formula  symmetry  case  method  remark  result
an extra Pd atom in hydrogenated amorphous silicon nitride (SiN:H) with 20% H  -  charge -1, Fermi level at mid-gap, mean over cells' lowest sites  r2SCAN meta-GGA  not checked against measurements; the glass is a bond-switching model; the guest binds to a flaw of the glass in some cells  solution energy with bulk palladium as the reference state 1.89 eV; incorporation energy relative to an isolated Pd atom -2.20 eV
trigonal ditungsten carbide (W2C)  P-31m  Ir-on-C substitution (Ir_C), the lowest of the inequivalent sites  optB86b-vdW on r²SCAN geometries  not checked against measurements  heat of solution of iridium (references: bulk Ir, diamond-phase carbon) 4.51 eV
an extra Y atom in amorphous Ta3N5  -  charge +3, Fermi level at mid-gap, mean over cells' lowest sites  r2SCAN meta-GGA  not checked against measurements; a learned potential made the glass  solution energy with bulk yttrium as the reference state -6.22 eV; incorporation energy relative to an isolated Y atom -10.33 eV
CoAl  Pm-3m  Br trapped at a vacancy of Al, Br next to 8 Co and 6 Al, including the vacancy's formation, Br taken from HBr with release of H2, removed Al referred to the pure element  r²SCAN+rVV10 on rescaled r²SCAN geometries  not checked against measurements; run without spin, though r2SCAN would give the crystal moments  dissolution energy neglecting zero-point vibrations 6.50 eV; heat of solution with the ZPE correction calculated in r2SCAN 6.49 eV
one extra Au atom in 7% F fluorosilicate glass (SiOF)  -  charge 0, mean over cells' lowest sites  PBEsol on r²SCAN geometries  not checked against measurements; the glass is a bond-switching model  solution energy with bulk gold as the reference state 3.51 eV; incorporation energy relative to an isolated Au atom -0.22 eV
tetragonal molybdenum disilicide (MoSi2)  I4/mmm  Pd-on-Si substitution (Pd_Si)  optB86b-vdW on r²SCAN geometries  not checked against measurements; may not be converged with the cell's size  defect formation energy of dissolved Pd, chemical potentials fixed by bulk Pd and bulk Si 2.00 eV
hexagonal palladium silicide (Pd2Si)  P-62m  Ir-on-Si substitution (Ir_Si), the lowest of the inequivalent sites, rich limits set by the pure elements or spontaneous vacancies, ignoring other compounds  optB86b-vdW on r²SCAN geometries  not checked against measurements  solution energy of Ir under Pd-rich conditions, relative to bulk Ir 1.18 eV; solution energy of Ir under Si-rich conditions, relative to bulk Ir 3.20 eV
trigonal Ni2Al3  P-3m1  interstitial B atom (B_i), most stable site, B takes a site of Ni and pushes that atom out, B next to 8 Al and 3 Ni, host Ni displaced off the lattice sites, B taken from B2H6 with release of H2  r2SCAN meta-GGA  not checked against measurements; the lowest interstitial has a host atom off its site, which may take a high barrier to reach; in the undisturbed crystal it would dissolve less, bind to vacancies more strongly and perhaps move faster  dissolution energy neglecting zero-point vibrations 1.85 eV; solution energy E_sol including zero-point energy 1.46 eV
cubic trinickel silicide (Ni3Si)  Pm-3m  Cd-on-Ni substitution (Cd_Ni)  RPBE on r²SCAN geometries  not checked against measurements  defect formation energy of dissolved Cd, chemical potentials fixed by bulk Cd and bulk Ni 2.04 eV
cubic trimolybdenum silicide (Mo3Si)  Pm-3n  Ir-on-Mo substitution (Ir_Mo), rich limits set by the pure elements or spontaneous vacancies, ignoring other compounds  r2SCAN meta-GGA  not checked against measurements  solution energy of Ir under Mo-rich conditions, relative to bulk Ir 0.85 eV; solution energy of Ir under Si-rich conditions, relative to bulk Ir 0.41 eV
cubic ruthenium aluminide (RuAl)  Pm-3m  interstitial I atom (I_i), most stable site, I takes a site of Al and pushes that atom out, I next to 8 Ru and 5 Al, host Al displaced off the lattice sites, I taken from HI with release of H2  r2SCAN meta-GGA  not checked against measurements; the lowest interstitial has a host atom off its site, which may take a high barrier to reach; the small cell strains the interstitial, raising its energy  dissolution energy neglecting zero-point vibrations 8.42 eV; solution energy E_sol including zero-point energy 8.44 eV
hexagonal titanium diboride (TiB2)  P6/mmm  Mg-on-Ti substitution (Mg_Ti), rich limits set by the pure elements or spontaneous vacancies, ignoring other compounds  PBEsol on r²SCAN geometries  not checked against measurements; may not be converged with the cell's size  solution energy of Mg under Ti-rich conditions, relative to bulk Mg 3.36 eV; solution energy of Mg under B-rich conditions, relative to bulk Mg -0.03 eV
interstitial Ge atom in a-SiC:H with 42% H  -  charge +2, Fermi level at mid-gap, mean over cells' lowest sites  HSE06 on r²SCAN geometries  not checked against measurements; the glass is a bond-switching model  incorporation energy relative to an isolated Ge atom 0.38 eV
orthorhombic dimolybdenum carbide (Mo2C)  Pbcn  interstitial Cr atom (Cr_i)  PBEsol on r²SCAN geometries  not checked against measurements  E_sol(Cr) vs. bulk Cr 4.19 eV
VSi2  P6222  P trapped at a vacancy of Si, P next to 5 V and 9 Si, including the vacancy's formation, P taken from P2 gas, removed Si referred to the pure element  r2SCAN meta-GGA  not checked against measurements  dissolution energy neglecting zero-point vibrations -1.04 eV; solution energy E_sol including zero-point energy -1.01 eV
tetragonal Ta4N3  I4/mmm  Na-on-Ta substitution (Na_Ta), vacancy-ordered rock-salt structure, the lowest of the inequivalent sites  RPBE on r²SCAN geometries  not checked against measurements  defect formation energy of dissolved Na, chemical potentials fixed by bulk Na and bulk Ta 0.74 eV
ScAl  Pm-3m  Pd on Sc's site, rich limits set by the pure elements or spontaneous vacancies, ignoring other compounds  PBEsol on r²SCAN geometries  not checked against measurements; may not be converged with the cell's size  solution energy of Pd under Sc-rich conditions, relative to bulk Pd -0.48 eV; solution energy of Pd under Al-rich conditions, relative to bulk Pd -1.42 eV
NbSi2  P6222  Na on Nb's site  optB86b-vdW on r²SCAN geometries  not checked against measurements  defect formation energy of dissolved Na, chemical potentials fixed by bulk Na and bulk Nb 3.91 eV
P interstitial in a-TiSi  -  relaxed from the largest voids, mean over sites  RPBE on r²SCAN geometries  not checked against measurements; a learned potential made the glass  solution energy with bulk phosphorus as the reference state -0.29 eV
Ta interstitial in a-TiSi  -  relaxed from the largest voids, mean over sites  RPBE on r²SCAN geometries  not checked against measurements; a learned potential made the glass  solution energy with bulk tantalum as the reference state -0.08 eV
OsAl  Pm-3m  Fe on Os's site, rich limits set by the pure elements or spontaneous vacancies, ignoring other compounds  PBEsol on r²SCAN geometries  not checked against measurements  solution energy of Fe under Os-rich conditions, relative to bulk Fe 0.33 eV; solution energy of Fe under Al-rich conditions, relative to bulk Fe -0.38 eV
orthorhombic zirconium disilicide (ZrSi2)  Cmcm  K-on-Si substitution (K_Si), the lowest of the inequivalent sites  optB86b-vdW on r²SCAN geometries  not checked against measurements  defect formation energy of dissolved K, chemical potentials fixed by bulk K and bulk Si 3.99 eV
non-crystalline GeSe2  -  one Ne atom, at one cell's lowest site, centred 3.64 Å from the nearest atom of the undisturbed glass, closest contact Ne to Se 3.65 Å  PBE0-D3(BJ) on r²SCAN+rVV10 geometries  not checked against measurements; a learned potential made the glass  E_sol (vs. free gas, < 0 if bound) -0.08 eV
CoSi2  Fm-3m  P trapped at a vacancy of Si, P next to 4 Co and 6 Si, including the vacancy's formation, P taken from PH3 with release of H2, removed Si referred to the pure element  r2SCAN meta-GGA  not checked against measurements  dissolution energy neglecting zero-point vibrations 0.02 eV; solution energy E_sol including zero-point energy -0.16 eV
hexagonal titanium silicon carbide (Ti3SiC2)  P63/mmc  interstitial H atom (H_i), most stable site, H taken from H2 gas  r²SCAN+rVV10 on rescaled r²SCAN geometries  not checked against measurements  dissolution energy neglecting zero-point vibrations 0.36 eV; heat of solution with the ZPE correction calculated in r2SCAN 0.35 eV
Rh interstitial in a-Zr2Al2O7  -  charge +1, Fermi level at mid-gap, mean over cells' lowest sites  DD-PBE0 on r²SCAN geometries  not checked against measurements; a learned potential made the glass  incorporation energy relative to an isolated Rh atom -2.96 eV
Ta2N  P-31m  Zn on N's site, the lowest of the inequivalent sites, rich limits set by the pure elements or spontaneous vacancies, ignoring other compounds  optB86b-vdW on r²SCAN geometries  not checked against measurements  solution energy of Zn under Ta-rich conditions, relative to bulk Zn 3.73 eV; solution energy of Zn under N-rich conditions, relative to bulk Zn 6.83 eV
tetragonal TiAlN2  I41/amd  Ga-on-N substitution (Ga_N), an ordered alloy  RPBE on r²SCAN geometries  not checked against measurements  dissolution energy of Ga with bulk Ga and N2 as reference states 8.59 eV
cubic purple plague (AuAl2)  Fm-3m  Hf-on-Al substitution (Hf_Al)  PBEsol on r²SCAN geometries  not checked against measurements  defect formation energy of dissolved Hf, chemical potentials fixed by bulk Hf and bulk Al 0.73 eV
an extra Mo atom in amorphous Sc2O3  -  charge +6, Fermi level at mid-gap, mean over cells' lowest sites  HSE06 on r²SCAN geometries  not checked against measurements; a learned potential made the glass  incorporation energy relative to an isolated Mo atom -4.86 eV
IrO2  P42/mnm  Au on O's site, rich limits set by the pure elements or spontaneous vacancies, ignoring other compounds  PBEsol on r²SCAN geometries  not checked against measurements  solution energy of Au under Ir-rich conditions, relative to bulk Au 5.87 eV; solution energy of Au under O-rich conditions, relative to bulk Au 7.19 eV
Al interstitial in a-GeSe2  -  charge +3, Fermi level at mid-gap, mean over cells' lowest sites  DD-PBE0 on r²SCAN geometries  not checked against measurements; a learned potential made the glass; the guest binds to a flaw of the glass in some cells  incorporation energy relative to an isolated Al atom -2.97 eV